1. surface reaction CH₂CH(CH₂)O(ads) + O(ads) → CH₂CH(CH)O(ads) + OH(ads) on Ir(211): harmonic transition-state theory on RPBE//rev-vdW-DF2 log10 of the forward rate constant in s⁻¹ (200 °C, per site at unit coverages) -6.4, log10 of the forward rate constant in s⁻¹ (300 °C, per site at unit coverages) -3.0, log10 of the forward rate constant in s⁻¹ (400 °C, per site at unit coverages) -0.6, log10 of the backward rate constant in s⁻¹ (300 °C, per site at unit coverages) 0.6
2. TiCl₄/a-InGaZnO₄, clean amorphous surface, associative (non-dissociative) adsorption at 0.86 nm⁻²: r2SCAN+rVV10 (remark: one small patch, and a learned potential made the glass) net Bader charge on the adsorbate -0.10 e, vacuum level shift on adsorption 0.22 eV
3. gaseous Al(CH3CH(CH2)CH3)I2: PBE0-D3(BJ) dipole moment 2.19 D, HOMO energy -7.56 eV, calculated HOMO-LUMO gap 6.17 eV, zero-point energy 323.4 kJ/mol, standard entropy at 298 K 455 J/(mol K)
4. aqueous cleavage of the Si-N bond of Si(OH)2-NH in the ring Si(OH)2NH(SiH2NH)2 (a cluster model of silicon nitride) by water, model with 3 extra explicit waters, reacting directly in pure water without forming an adduct: ωB97M-V/C-PCM//B3LYP-D4 (remark: this method missed its lab check; ωB97M-V's Si-N barriers are far below those from measured etch rates) Gibbs energy barrier at 25 °C (largest rise from the reactants or any minimum reached first) 101.7 kJ/mol, log10 of the Eyring rate per bond in s⁻¹ (25 °C, in pure water) -5.0
5. hydroxylated wz-ZnO(0001) with 5.6 bridging OH per nm², reaction O-ZnEt* + O3 → O-Zn(OOOEt)* (oxidant's insertion; following O-H* + ZnEt2 → O-ZnEt* + C2H6; the grafted Zn is bonded to one O and one OH of the surface), in-plane supercell area 1.08 nm²: rev-vdW-DF2//r2SCAN+rVV10 (remark: not checked against measurements; one determinant describes ozone poorly; the polar slab has an unscreened field) transition-state energy (relative to the separated reactants) -0.91 eV, reverse barrier 1.92 eV
6. Pt (Fm-3m), in shear on (001) along [100], other stresses relaxed: r²SCAN (remark: not checked against measurements; a lower, probably false magnetic state was set aside; so low a stress is rough, and there may be a later peak; sensitive to the electronic smearing) engineering shear strain at the peak stress 4.7 %
7. Hf(OEt)4 adsorbed on TiN(111), with a full layer of O in the places of the next N, coverage 0.68 per nm², reacted: split into HfC6H15O3 (on O) and C2H5O (on Ti), 1 Hf-O bond opened: vdW-DF2 (remark: not checked against measurements; an idealized termination; counts from the monomer, though the vapour can be largely dimers; other products may be lower) reactive adsorption energy from the gas (negative if exothermic) -2.97 eV
8. adatom of H on free-standing monolayer WSe2 (2H) under 2% biaxial tension: rev-vdW-DF2 (remark: the same atoms are lower as another defect; not checked against measurements) binding energy of the free neutral atom to the sheet (positive if bound) 0.50 eV
9. indium zinc oxide (amorphous, 2 In per 1 Zn), O atom (bonded to 1 In and 3 Zn; 3.02 Å from the defect) at interstitial H (charge -1; as H on metal; nearest metals Zn at 1.6 Å, In at 2.1 Å, In at 3.1 Å, In at 3.6 Å and Zn at 3.6 Å): LAK on r2SCAN geometries (remark: such values missed their lab check; a learned potential made the glass; usually not the lowest form at this charge; the sign means little, as η is near 1) quadrupole coupling C_Q of ¹⁷O 1.92 MHz
10. LaF₃(0001) slab, reaction LaBr3* → La vacancy + LaBr3(g) at a top La atom (originally bonded to 9 F), 1.33 nm² slab cell: RPBE//r2SCAN+rVV10 (remark: not checked against measurements) desorption energy of the etch product 2.97 eV
11. Cl_O in the TiN(001)/m-ZrO₂(010)/TiN(001) stack with 5.5 excess O per nm², 2.1 Å from the outermost electrode layer at interface 1, site with 1 Ti + 2 Zr nearest neighbours, areal density 9.2×10¹³ cm⁻²: LAK (remark: one site in one model; not checked against measurements) formation energy at the electrode's Fermi level (against Cl2 molecules and O2 molecules) 3.57 eV
12. zinc-blende Si₀.₅Ge₀.₅, C at an interstitial site, an ordered alloy, charge -1, spin 1/2, about Cs symmetry, nucleus: Ge with 1 C at 1.88 Å and 2 Si at 2.32 Å, with the most spin: HSE (remark: the isotropic part lacks core polarization) isotropic ⁷³Ge hyperfine coupling a -50.9 MHz, axial ⁷³Ge hyperfine coupling b (A∥ = a + 2b) -21.7 MHz
13. diamond-cubic germanium, substitutional Cr impurity, M_tot = 2 μ_B at q = 0, M_tot = 3 μ_B at q = -1: DD-r2SCAN (remark: may be a broken-symmetry spin state) transition level above valence band (0/-1) 0.39 eV, transition level below conduction band (0/-1) 0.32 eV; vs experiment: Ge (Fd-3m): defect level above the valence band = 0.12 eV (for Cr, 300 K, acceptor)
14. wurtzite AlN with Mg on 16.7% of the cation sites and Zr on 16.7% of the cation sites, (0001) film at -2% biaxial strain, one quasi-random Al32Mg8Zr8N48 cell, single domain: r²SCAN (remark: the same calculation in r2SCAN+rVV10 missed its lab check) piezoelectric constant d33,f of a clamped film (along its normal) 6.12 pm/V
15. gaseous Si(NH2)3, name: triamidosilicon: B2GP-PLYP-D3(BJ)//ωB97X-D3(BJ) (remark: not checked against measurements) vertical ionization energy 6.73 eV, adiabatic ionization energy 5.30 eV, vertical electron affinity 0.14 eV, adiabatic electron affinity 0.66 eV, anion vertical detachment energy 1.39 eV
16. bare monoclinic HfO2(-111), recoil ejection of O from the surface, kick along the outward normal to the O atom, which has 3 O-Hf bonds to the surface and lies 0.46 Å below the highest atom, 1.31 nm² cell at 0 K: r²SCAN mean length of its O-Hf bonds to the surface (before the kick) 2.14 Å, Bader charge of the kicked O (before the kick) -1.31 e, mean Bader charge of the Hf bonded to it (before the kick) 2.60 e
17. amorphous In-Ga-Zn-O (In:Ga:Zn = 3:1:1), O atom (bonded to 2 In and 1 Ga; 3.95 Å from the defect) at an O vacancy holding two H (charge +2; as one H on metal and a hydroxyl; the missing O was bonded to 3 In and 1 Ga; nearest metals Ga at 1.7 Å, In at 2.3 Å, In at 2.6 Å, In at 2.9 Å and In at 3.3 Å): r²SCAN (remark: such values missed their lab check; a learned potential made the glass) quadrupole coupling C_Q of ¹⁷O 5.20 MHz, field-gradient asymmetry η 0.55
18. single interstitial Ru atom in a-MgSiO₃, q = +3 e, Fermi level in mid-gap, arithmetic mean over the global-minimum sites of the cells: PBEsol on r2SCAN geometries (remark: not checked against measurements; a learned potential made the glass) solution energy (against bulk Ru) 5.14 eV, solution energy (against a free Ru atom) -2.63 eV
19. gaseous InH2(iPr), name: dihydrido(isopropyl)indium: binary-encounter-Bethe (BEB) theory on Hartree-Fock orbitals with an ωB97M-V threshold (remark: not checked against measurements) electron-impact ionization rate coefficient (Maxwellian electrons, kT = 2 eV) 4.1e-16 m³/s, electron-impact ionization rate coefficient (Maxwellian electrons, kT = 3 eV) 3e-15 m³/s, electron-impact ionization rate coefficient (Maxwellian electrons, kT = 5 eV) 1.9e-14 m³/s, electron-impact ionization rate coefficient (Maxwellian electrons, kT = 10 eV) 9.3e-14 m³/s
20. interstitial H at the Σ3 (112)[1-10] symmetric tilt grain boundary in fluorite CoSi2, preferred interstitial site, areal solute density 1/1.04 nm⁻²: r²SCAN (remark: not checked against measurements) segregation energy from an interstitial site in bulk CoSi2 (negative if bound) -0.46 eV
21. gas-phase dissociative electron attachment e⁻ + AlMe(hfac) → Al(hfac)⁻ + CH3, hfac: hexafluoroacetylacetonato: r2SCAN-D4//ωB97X-D3(BJ) (remark: not checked against measurements) thermochemical threshold energy at 0 K 0.69 eV
22. gas-phase dissociative ionization e⁻ + AlMe2(iBu) → AlMe2 + iBu⁺ (rearranged) + 2 e⁻: PBE0-D3(BJ)//ωB97X-D3(BJ) (remark: not checked against measurements) thermochemical threshold energy at 0 K 9.62 eV
23. a Si dangling bond (backed by three Si) with added H near the interface of Si2N2O on Si(001), 1.0 Å into the Si from interface 2: HSE (remark: one site in one model; a lower structure may be missing; this method missed its lab check) binding energy (positive if bound) relative to interstitial H 8.4 Å into the Si (Fermi level at the VBM of Si) 1.83 eV, binding energy (positive if bound) relative to interstitial H 8.4 Å into the Si (Fermi level at mid-gap of Si) 2.39 eV, binding energy (positive if bound) relative to interstitial H 8.4 Å into the Si (Fermi level at the CBM of Si) 2.18 eV
24. Ru(CO)₃(N₂) → Ru(CO)₂(N₂) + CO (gas phase): B2GP-PLYP-D3(BJ)//ωB97X-D3(BJ) (remark: not checked against measurements) bond dissociation energy at 0 K 1.78 eV